Compound, Functional, CBO (second layer − the first layer) [eV], VBO (first layer − the second layer) [eV], Calculated Eg(first layer) [eV], Calculated Eg(second layer) [eV]
"InAs–InAlAs (In fraction 0.8125) heterointerface, coherently strained to (001)-oriented InAs", HSE06 + SOC, 0.240, 0.0493, 0.300, 0.589